SrFe2As2 (space group I4/mmm), (001) surface, ending in half a plane of Sr over As by r2SCAN meta-GGA -> mean of the two principal surface stresses (tension positive) -0.1 N/m
GaSbO4 (010) surface (space group Cmmm), outermost layer O, subsurface GaSbO2 by r2SCAN meta-GGA -> mean of the two principal surface stresses (tension positive) 2.0 N/m
BaTi8O16 (010) surface (space group P-1), outermost layer a half-occupied layer of Ba, subsurface 2 O by r²SCAN+U -> mean of the two principal surface stresses (tension positive) 0.9 N/m
Nd2BiN (space group P4/nmm), (110) surface, ending in half a plane of Nd over NdBiN by r²SCAN+rVV10 -> mean of the two principal surface stresses (tension positive) 0.3 N/m
LaNi2Si2 (101) surface (space group I4/mmm), outermost layer Si, subsurface Ni by r2SCAN meta-GGA -> mean of the two principal surface stresses (tension positive) 1.5 N/m
Sr2La2Cr3MoO12 (11-3) surface (space group C2/m), outermost layer 4 O, subsurface O by r²SCAN+U -> mean of the two principal surface stresses (tension positive) 0.6 N/m
Ti4C3O (201) surface (space group Cmmm), outermost layer Ti4C3O, subsurface Ti4C3O by r2SCAN meta-GGA -> mean of the two principal surface stresses (tension positive) 3.1 N/m
wurtzite ZnTe (21-30) surface (space group P63mc), outermost layer ZnTe, subsurface ZnTe by r²SCAN+rVV10 -> mean of the two principal surface stresses (tension positive) 0.2 N/m
Zr5Te4 (110) surface (space group I4/m), outermost layer Te, subsurface Zr by r2SCAN meta-GGA -> mean of the two principal surface stresses (tension positive) -0.6 N/m
HgGeS (012) surface (space group Pmmn), outermost layer Ge, subsurface Hg by r²SCAN+rVV10 -> mean of the two principal surface stresses (tension positive) -0.1 N/m
La21Mn8C12Bi7 (110) surface (space group Fm-3m), outermost layer 2 Bi, subsurface 2 La and 4 La by r2SCAN meta-GGA -> mean of the two principal surface stresses (tension positive) 0.8 N/m
Dy2Al3Si2 (010) surface (space group C2/m), outermost layer Dy2Al3Si2, subsurface Dy2Al3Si2 by r2SCAN meta-GGA -> mean of the two principal surface stresses (tension positive) 2.3 N/m